Calculated properties

At the r²SCAN on HSE06 geometries level, a pair made of H in an interstitial position and the O self-interstitial in cubic yttria [Ia3̄] (charge 0, spin 1/2, about C1 symmetry, nucleus: Y with 7 O at 2.25 to 2.47 Å, 2.47 Å from the atom with the most spin) (remark: this charge is never the stable one; the isotropic part lacks core polarization) shows an isotropic HFCC of ⁸⁹Y of -0.30 MHz and an axial component b of the ⁸⁹Y hyperfine tensor (where A∥ = a + 2b) of -1.47 MHz.